First-principles data

Calculations on the (011) surface plane of orthorhombic HfSi [Pnma, no. 62] (outer planes as cut: Si2/Hf2/Hf2/Si2 at depths of 0.0/0.8/1.6/2.4 Å, axes: 6.9 × 3.8 × 5.2 Å) with rev-vdW-DF2 (remark: not checked against measurements) yield an electron work function of 4.52 eV.
With r2SCAN+rVV10, we obtain for Ir(111) an electron work function of 5.57 eV.
Calculations on the (100) surface plane of orthorhombic Rh₂Si [Pnma, no. 62] (outer planes as cut: Rh/Rh/Si/Si at depths of 0.0/0.7/1.1/1.4 Å, axes: 5.5 × 3.9 × 7.4 Å) with RPBE//rev-vdW-DF2 (remark: not checked against measurements) yield an electron work function of 4.32 eV.
Calculations on Cu(100) surface alloy with 25 at.% Ag in the outermost layer with r2SCAN+rVV10 (remark: the added element's arrangement is assumed) yield an electron work function of 4.53 eV.
Calculations on NiAl(110) (clean surface) with RPBE on r2SCAN+rVV10 geometries yield an electron work function of 4.62 eV.
Calculations on the (113) surface of CoSi2 (fluorite structure, unreconstructed, terrace ending in a whole Si-Co-Si layer, vicinal to (111), third lowest-energy edge termination in PBEsol at midway chemical potentials, whose least coordinated atom is Co with 4 neighbours, with 1 fewer Si atom per period than the crystal and its terraces would have) with LDA on rescaled PBEsol geometries (remark: not checked against measurements) yield an electron work function of 4.39 eV.
As measured, TiN (Fm-3m) has a work function of 4.6 eV. Calculations on the (223) surface of TiN [Fm-3m] (unreconstructed, vicinal to N-ended (111), lowest-energy edge termination in PBEsol at midway chemical potentials, whose least coordinated atom is N with 3 neighbours, with 0.33 fewer N atoms per period than the crystal and its terraces would have) with PBEsol (remark: not checked against measurements) yield an electron work function of 6.01 eV.
Calculations on Mo(110) surface alloy with 25 at.% Ni in the outermost layer with PBEsol (remark: the added element's arrangement is assumed) yield an electron work function of 4.51 eV.
In the lab, Rh (Fm-3m) shows a work function of 4.98 eV (thermionic emission). With r2SCAN+rVV10 on rescaled PBEsol geometries, we obtain for the (501) surface plane of cubic Rh [Fm3̄m, no. 225] (stepped surface with (100) terraces, unreconstructed) (remark: not checked against measurements) an electron work function of 4.94 eV.
With rev-vdW-DF2, we obtain for Ru(0001), with a full layer of H in fcc hollows an electron work function of 5.17 eV.
With optB88-vdW//rev-vdW-DF2, we obtain for the (110) surface plane of tetragonal VAl₃ [I4/mmm, no. 139] (outer planes as cut: Al2/AlV/Al2/AlV at depths of 0.0/1.3/2.7/4.0 Å, axes: 3.8 × 3.8 × 8.3 Å) (remark: not checked against measurements) an electron work function of 4.07 eV.
With PBEsol, we obtain for the (3 2 -3) surface of MoSi2 (C11b structure, unreconstructed, vicinal to (110)) (remark: not checked against measurements) an electron work function of 4.28 eV.